First-principles data

[PBEsol0] Ag2AlBS4 (I-4), +0.75% biaxial strain in the (001) plane: calculated smallest direct gap = 3.963 eV
[r2SCAN meta-GGA] AgAuTe₂ (P3m1, no. 156): phonon-limited resistivity at 300 K = 58.5 μΩ cm
[DFT-LDA] Ge3SeTe2 (P3m1) (remark: doubtful): hole mass (harmonic mean over directions) = 0.155 m_e
[TM] MgHgSe₂ (I4̄2d, no. 122), -1% uniaxial strain along [001]: energy relative to the unstrained cell = 0.175 meV/atom, uniaxial stress, positive in tension = -0.199 GPa
[DFT (PBEsol)] ZrFeRhGa (F-43m), at 3 GPa: volume = 14.1 Å³ per atom
[PBEsol0] ZrHfC₂ (R3m, no. 160): calculated band gap = 1.46 eV
[r²SCAN+SOC] SnPbSi (Imm2, no. 44): density of states within about 0.2 eV of the Fermi level = 0.155 states/eV per atom
[r2SCAN meta-GGA] PdAuAgCu (I4̄m2, no. 119): mean distance to the nearest neighbour = 2.768 Å, lattice constant a = 4.003 Å, lattice constant c = 7.646 Å, mean distance from the Cu site to its 12 nearest neighbours = 2.789 Å